DFT results

## Cs$_{2}$K$_{3}$NaI$_{6}$ (Cm)
SOGGA results
remark: doubtful: it includes the strain energy of another functional's geometry
E$_{mix}$ (ref. CsK$_{2}$I$_{3}$ and CsNa$_{2}$I$_{3}$, both P$\bar{3}$m1): 5.033 meV atom⁻¹